Computed values

r²SCAN+rVV10 on rescaled rev-vdW-DF2 geometries run on inward diffusion of B at the Co/Si-terminated CoSi(100) surface, 1.3 B atoms/nm², from its most stable site on the surface to that up to 2.15 Å deep (remark: not checked against measurements; the slab may have a lower magnetic state; run without spin, though it may be magnetic) finished: overall barrier (without zero-point energy) = 0.80 eV
rev-vdW-DF2 run on inward diffusion of O at the Pd(100) surface, 1.6 O atoms/nm², from its most stable site on the surface to that up to 2.15 Å deep finished: overall barrier (without zero-point energy) = 1.35 eV, zero-point correction to the barrier = 0.01 eV, rate prefactor (300 °C) = 2.9e+12 s⁻¹
r²SCAN+rVV10 on rescaled rev-vdW-DF2 geometries run on outward migration of atomic oxygen at the silicon-terminated (101̄2) surface of TaSi₂, least strongly bound atom of the O adlayer (4.9 nm⁻², 5 per cell), from its lowest-energy site within 2.15 Å below the surface to its lowest-energy adsorption site, other adatoms remaining on the surface (remark: not checked against measurements; the saddle leads to a state with a displaced host atom) finished: overall barrier (without zero-point energy) = 0.71 eV
RPBE//r²SCAN+rVV10 run on fluorinated (1̄11)-oriented slab of monoclinic HfO₂ with 18.3 × 10¹⁴ fluorine atoms per cm², ligand transfer F* + SiCl2(CH3)2 → Cl* + SiFCl(CH3)2, which hands Cl to a top Hf atom (originally bonded to 5 F and 3 O), periodic surface cell, 1.31 nm² in area (remark: r2SCAN+rVV10 missed its lab check on barriers; a lower path may exist; includes a rearrangement after desorption; the starting site has a lower form; the surface is metastable, as it has a lower form) finished: overall barrier (largest rise from any state to a later one, desorption included) = 2.27 eV